Computed values

When the H–Ga complex (H$_{\mathrm{i}}$–Ga$_{\mathrm{Al}}$) in alpha-alumina in R$\bar{3}$c, #167 (charge 0, spin 1/2, about C3 symmetry, nucleus: Al with 6 O at 1.89 to 1.96 Å and 1 H at 1.96 Å, 1.96 Å from the atom with the most spin) is calculated with HSE (remark: this charge is never the stable one; the isotropic part lacks core polarization), the isotropic ²⁷Al HFCC is -25.7 MHz and the axial part b of the aluminum-27 hyperfine interaction (A∥ = A$_{iso}$ + 2b) is 2.02 MHz.